Calculated properties

Crystal  Space group  System  Theory  WF [eV]
Pt₂AuSn₄  -  (0001)-oriented slab, ca. 9 Å thick, in the ordered crystal's own setting, outermost Sn sites occupied by Ge  r2SCAN  4.56
NbV₆Mo₂  -  (001)-oriented slab, ca. 9 Å thick, in the ordered crystal's own setting, outermost V sites occupied by Ta  SG4  3.57
LaIrZn  -  (11-20) film, about 11 Å thick, with Ru for the outermost Ir  PBEsol  3.29
BaSrPd2P2  P-3m1  (11-20) surface, 8.3 Å film  PBEsol  3.40